Computed values

CdIn2SnO6 [R3], +3% uniaxial strain along [1-100]; RS-DDH; theoretical direct gap E_g,dir: 2.980 eV
MgGaAlSeS2Te [P1], biaxial ε_∥ = +0.8%, (001) plane; PBEsol; volume per atom: 25 Å^3/atom
Pb5CdS6 [P-3m1]; HSE12; theoretical bandgap: 1.2 eV
chalcopyrite CuBSe2 [I-42d]; SOGGA11-X; theoretical bandgap: 4.3 eV
silver lanthanum double molybdate (LaAgMo2O8) [I-4], +3% biaxial strain parallel to (001), zero out-of-plane strain; PBEsol; strain energy per atom: 13.16 meV/atom; mean biaxial stress (tension positive): 4.685 GPa
HfTaF6 [Fm-3m]; r2SCAN (remark: doubtful: a missing or small moment may come from starting with too little spin, or none); softest optical mode frequency at q = 0 (negative if unstable): 79.33 cm⁻¹
RhCuAl2 [P4/mmm]; LDA; theoretical bandgap: 0.0 eV
molybdenum tetraphosphide (MoP4) [C2/c]; TM; heat of formation: -0.3 eV/atom